Calculated properties

Q: What does DFT (PBEsol) give for a neutral O vacancy in Ba2UZnO6 [Fm-3m] (40-atom cell) (remark: doubtful)?
A: The highest spin moment of any atom is 0.547 μB.

Task: estimate the hybrid DFT (HSE06) result for the (010) surface plane of copper germanate (CuGeO3) [P2_1/c] (6.8 Å slab).
Answer: highest spin moment of any atom 0.733 μB

Q: What does DFT (r2SCAN) give for a neutral Ba vacancy defect in Ba2LaNbO6 [P2_1/c] (supercell of 40 atoms)?
A: The highest spin moment of any atom is 0.533 μB.

Task: estimate the EV93 result for Ba3Gd4O9 [R3].
Answer: highest spin moment of any atom 6.758 μB

Task: estimate the SOGGA result for rubidium manganese bromide (RbMnBr3) [P6_3/mmc] (remark: not the ground state).
Answer: highest spin moment of any atom 4.362 μB
Experiment gives it an ordered moment of 3.6 μB (CsNiCl3 type, for Mn, extrapolated to 0 K, neutron diffraction).

Q: What does CAM-B3LYP give for a neutral Si self-interstitial in Zn2SnSiAs4 [I-42m] (supercell of 32 atoms)?
A: The highest spin moment of any atom is 0.000 μB.

Q: What does DFT (PBEsol) give for a fergusonite gadolinium niobate(010) slab (5.5 Å slab)?
A: The highest spin moment of any atom is 6.830 μB.

Task: estimate the SCAN+rVV10 result for NdH2O2Cl [P2_1/m].
Answer: highest spin moment of any atom 2.623 μB

Q: What does DFT (r2SCAN) give for a Ba2EuReO6(110) slab [Fm-3m] (6.0 Å slab) (remark: not the ground state)?
A: The highest spin moment of any atom is 6.405 μB.

Q: What does r2SCAN+rVV10 give for the (010) surface plane of nickel metavanadate (NiV2O6) [Amm2] (5.3 Å slab)?
A: The highest spin moment of any atom is 1.550 μB.

Q: What does hybrid DFT (HSE06) give for BaSr3Ir2O9 [P-3m1]?
A: The highest spin moment of any atom is 1.183 μB.

Q: What does HSE06+D3(BJ) give for a sheet of Hf2VS3Se3 [Cm] (1 layer)?
A: The highest spin moment of any atom is 1.161 μB.